At the HSE06 level, Mg3Zn5O8 [Pm] shows a calculated E_g of 3.01 eV.
At the HSE06 level, Li₄Tl₂Al₂SeS₇ [P1, #1] shows a calculated E_g of 2.95 eV.
According to PBEsol, manganese palladium phosphide (MnPdP) [P4/nmm, #129] has a calculated E_g of 0.00 eV.
At the HISS level, the (11-20) surface plane of magnesium cadmium zinc telluride (MgCdZn₂Te₄) [P3m1, #156] (film thickness 4.4 Å) shows a calculated E_g of 3.70 eV.
At the vdW-DF2 level, Ag₂Zn₂InGaS₆ [P1, #1] shows a calculated E_g of 0.19 eV.
At the HSE06 level, Zn₇S₃Te₄ [Imm2, #44] shows a calculated E_g of 1.63 eV.
According to HSE06, the (1 1 0) surface plane of Co-Ni-Al compound CoNi₄Al₅ [C2/m, #12] (film thickness 7.6 Å) has a calculated E_g of 0.00 eV.
At the PBEsol level, the (1 1 0) surface plane of calcium lanthanum germanide (Ca₃LaGe₂) [Pmc2₁, #26] (film thickness 8.5 Å) (remark: doubtful: so small a gap may close between the k-points) shows a calculated E_g of 0.03 eV.
At the HSE06 level, the (11-20) surface plane of rubidium potassium iodide (RbK₂I₃) [P-3m1, #164] (film thickness 12.6 Å) shows a calculated E_g of 4.35 eV.
According to HSE03, the (0 0 1) surface plane of Sc-Au compound ScAu₄ [I4/m, #87] (film thickness 8.1 Å) has a calculated E_g of 0.00 eV.
At the HSE06 level, strontium gold tin selenide (SrAu₂SnSe₄) [I222, #23] shows a calculated E_g of 1.06 eV.
According to HSE06, the Co-Rh-Cu-Al compound CoRh₃Cu₄Al₈ [Imm2, #44] has a calculated E_g of 0.00 eV.
At the PBEsol level, the (110) surface of Ta5Cr [C2/m] (9.1 Å film) shows a calculated E_g of 0.00 eV.
According to r2SCAN, the (10-10) surface of NiSn [P6/mmm] (10.6 Å film) has a calculated E_g of 0.00 eV.
At the HSE03 level, Zr₂IClBr₄ [Amm2, #38] (remark: doubtful: the cells may differ in a second way, such as a distortion that only some of them made, so their differences needn't come from the stated change) shows a calculated E_g of 0.74 eV.
At the LAK level, the Pd-Au-Cu-Sn compound PdAuCu₂Sn₂ [Imma, #74] shows a calculated E_g of 0.00 eV.
At the HSE06 level, the (1 0 0) surface plane of Ta-Co compound TaCo₅ [Cmmm, #65] (film thickness 7.1 Å) shows a calculated E_g of 0.00 eV.
According to HSE06, ordered Ta₀.₅Nb₁.₅Ru [Amm2, #38] has a calculated E_g of 0.00 eV.
At the r2SCAN level, cadmium mercury zinc sulfide (CdHg₂Zn₂S₅) [R3m, #160] shows a calculated E_g of 0.67 eV.
At the HSE06 level, the (0 1 0) surface plane of Sc₂Te₃ (scandium(III) telluride) [C2/c, #15] (film thickness 18.3 Å) shows a calculated E_g of 0.98 eV.
According to r2SCAN, PtAu2 [P-3m1] has a calculated E_g of 0.00 eV.
At the vdW-DF2 level, Zr4Ti2NbBi [Amm2] shows a calculated E_g of 0.00 eV.
At the HSE06 level, CuAlSeTe (0 1 0) [Cc, #9] (film thickness 8.2 Å) shows a calculated E_g of 2.24 eV.
At the HISS level, molybdenum nitride (Mo₂N₃) [Cm, #8] shows a calculated E_g of 0.00 eV.